DFT results

When PbHgSe₂ in P4̄m2 is calculated with HSE06, the ΔHf is -0.3 eV/atom.

When Ni₄CoFe₃ in P4/mmm is calculated with SevenNet-l3i5 (machine-learned potential), the arithmetic mean of the Voigt and Reuss shear moduli is 83.40 GPa, the VRH Young's modulus is 221.0 GPa, the elastic stiffness constant C11 is 334.6 GPa, the elastic stiffness constant C12 is 92.71 GPa, the elastic stiffness constant C13 is 188.8 GPa and the elastic stiffness constant C33 is 299.0 GPa.

When KB₆ in Pm3̄m is calculated with LDA, the Poisson's ratio νH in the Hill approximation is 0.198, the polycrystalline longitudinal sound velocity is 10.88 km s⁻¹, the polycrystalline shear wave velocity is 6.676 km s⁻¹ and the Debye characteristic temperature from elastic data is 1009 K.

When Al₃Fe₂Mn in Cmmm is calculated with WC, the average DOS within approximately ±0.2 eV of the Fermi level is 0.911 states/eV per atom, the spin polarization around the Fermi energy is -69.35 % and the maximum local spin moment is 2.125 μ_B.